First-principles data

Compound & Symmetry & Case & Method & Cu vacancy formation energy with RPA correction [eV] \\
\hline
CuAl2SnSiAs5 & P1 & neutral Cu vacancy & r2SCAN with the RPA's correction & 1.19 \\